Computed values

* YCaSe₂ [No. 166]: DFT (PBEsol) K_0 68 GPa
* Ga₄As₃Sb [No. 215]: GFN1-xTB (tight binding) K_0 57 GPa